Calculated properties

| Compound | Space group | Case | Method | Remark | Result |
|---|---|---|---|---|---|
| amorphous SiO2 with 4.1 OH per nm² | - | Al atom (bonded to 3 C, and to O of the surface) of intact adsorbed AlEt3, coverage 0.69 per nm² | r2SCAN ΔSCF on r2SCAN+rVV10 geometries | its lab check passed, but had no case like this; one small patch, and a learned potential made the glass; the surface is metastable, as it has a lower form; its calibration, in a metal, may not carry over; at best metastable, as a reacted form is lower | Al 2p3/2 XPS peak position on a binding-energy scale zeroed at the adsorbate-free surface's vacuum level and calibrated with one measured line 77.69 eV |
| Cu2As | P4/nmm | - | r2SCAN + SOC | not checked against measurements | G/A (ballistic) across (001) 0.610 ×10¹⁵ S/m²; G/A (ballistic) across (100) 0.767 ×10¹⁵ S/m²; G/A (ballistic) across (110) 0.763 ×10¹⁵ S/m²; G/A (ballistic) across (101) 0.717 ×10¹⁵ S/m²; G/A (ballistic) across (111) 0.740 ×10¹⁵ S/m²; direction-averaged specific Sharvin conductance 0.718 ×10¹⁵ S/m² |
| InGaZnO4 | P2/m | Co migration by the interstitial mechanism, with its cations ordered, path: the lowest for long-range travel along one line, charge +2 | hybrid DFT (HSE06) | a rival form or path lies close; the supercell may bias an open shell's anisotropy; not checked against measurements | dE_m/dε for in-plane biaxial strain, (001) plane (ε > 0 in tension) -79 meV/%; change in migration barrier per unit tensile strain, uniaxial stress along [100] -50 meV/% |
| dissociation of adsorbed Cu(C2H4) into Cu* and C2H4* on Cu(111) | - | - | harmonic transition-state theory on RPBE//rev-vdW-DF2 | - | log₁₀ of the forward rate constant kf (s⁻¹) at 200 °C 3.5; log₁₀ of the forward rate constant kf (s⁻¹) at 300 °C 5.2; log₁₀ of the forward rate constant kf (s⁻¹) at 400 °C 6.3; base-10 logarithm of the per-site reverse rate constant in s⁻¹ at 300 °C and unit coverages 13.1 |
| monoclinic HfO2 | P21/c | Sr on Hf's site, net spin 1 μB at charge -1 and 0 μB at charge -2 | DFT (r2SCAN) | one charge is never the lowest (negative U); from an extrapolated curve; such barriers missed their lab check, and real ones can be far lower | nonradiative electron capture barrier in the Marcus approximation, charge state -1 before capture 1.90 eV |
| non-polar orthorhombic (Pbcn) HfO2 with Ce on 6.25% of the cation sites, with the dopants filling adjacent cation planes in turn, normal to the polar phase's c axis | - | Hf30Ce2O64 supercell, zero stress | DFT (PBEsol) | - | short lattice constant of the pseudocubic cell 4.946 Å; intermediate edge length of the pseudocubic cell 5.214 Å; longest pseudocubic lattice parameter 5.703 Å |
| the gas-phase dissociation InF3(CO)⁻ → InF3⁻ + CO | - | - | ωB97M-V//ωB97X-D3(BJ) | not checked against measurements; the ion is at best metastable | D(0 K) -0.06 eV |
| bare (10-10) face of AlN | - | surface Al atom (bonded to 3 N, and to N of the adsorbate; 0.1 Å below the adsorbate-free surface's top heavy atom) beside intact adsorbed NF3, θ = 1.08 nm⁻² | r2SCAN on r2SCAN+rVV10 geometries | at best metastable, as a reacted form is lower | ground-state Bader charge of Al 2.38 e; Bader charge of Al with the core hole (hole charge included) 2.62 e |
| reaction Co(iPr-dad)2* → Co(iPr-dad)* + iPr-dad* on Al/Co-terminated CoAl(110) | - | iPr-dad: 1,4-diisopropyl-1,4-diazabutadiene | RPBE//rev-vdW-DF2 | DFT didn't follow the whole path; the reactant is unbound in this method, so this means little | activation energy from the adsorbed reactant 0.01 eV |
| Be + Nb system (two neutral atoms in free space) | - | spin-polarized (unrestricted), lowest state found | scalar-relativistic r2SCAN | spin-contaminated, so the true ground state's may differ | difference between the numbers of majority- and minority-spin electrons at 1.5 Å 1; difference between the numbers of majority- and minority-spin electrons at 1.6 Å 3; difference between the numbers of majority- and minority-spin electrons at 1.8 Å 5; difference between the numbers of majority- and minority-spin electrons at 2 Å 5; difference between the numbers of majority- and minority-spin electrons at 2.2 Å 5 |
| Lu3Cu4Ge4 | Immm | r2SCAN-optimized geometry with lattice parameters a < b < c | r2SCAN + Boltzmann transport with a constant relaxation time | this method missed its lab check on Hall coefficients for a constant mean free path; a component's sign depends on the scattering that is assumed; so anisotropic that a polycrystal's value can lie far from the mean | 295 K ordinary Hall coeff. (low field, B along a, − for electrons, + for holes) 5.48 ×10⁻¹⁰ m³/C; initial slope dρ_H/dB of the ordinary Hall resistivity for B ∥ b at 295 K (negative if electron-like) -0.224 ×10⁻¹⁰ m³/C; normal Hall coefficient at 295 K in a weak magnetic field parallel to c (negative for n-type conduction) 9.34 ×10⁻¹⁰ m³/C; orientationally averaged weak-field ordinary Hall coefficient at 295 K 4.87 ×10⁻¹⁰ m³/C |
| a free-standing (-111) film of 6 cation layers cut from monoclinic (P21/c) HfO2 | - | bare, doped with 1 Ce for Hf per 44 Å² cell, dopants in the outermost cation layer | r2SCAN+rVV10 | this method missed its lab check | segregation energy from the film's middle (negative if favorable) -1.211 eV per Ce |